Calculated properties

Rb2SnF6 (P-3m1) by CHGNet 0.3.0 (machine-learned potential) => bulk modulus B0 19 GPa
LiBi6Se8 (R-3) by PET-OMAD-S (machine-learned potential) => bulk modulus B0 37 GPa
ScZnAlO4 (R3m) by PBEsol => bulk modulus B0 168 GPa
ScTaH2 (Pmmm) by PET-MAD-S 1.6 (machine-learned potential) => bulk modulus B0 122 GPa
GeSn2N4 (Pm) by SevenNet-0 (machine-learned potential) => bulk modulus B0 94 GPa
MgIn2GeO6 (P-6m2) by MACE-MPA-0 (machine-learned potential) => bulk modulus B0 139 GPa
AuInSe2 (P3m1) by MACE-MPA-0 (machine-learned potential) => bulk modulus B0 29 GPa
Ga5AlAs6 (Cm) by GFN1-xTB (tight binding) => bulk modulus B0 54 GPa
rock-salt BaO (Fm-3m) by PBE => bulk modulus B0 68 GPa [experiment: bulk modulus 74.06 GPa (298 K, isothermal)]
Co2ZrV2 (I4/mmm) by PBEsol => bulk modulus B0 174 GPa
Ti3VO8 (C2/m) by SevenNet-0 (machine-learned potential) => bulk modulus B0 199 GPa
Rh (Fm-3m) by r2SCAN => bulk modulus B0 283 GPa [experiment: bulk modulus 267 GPa (polycrystal, 298 K)]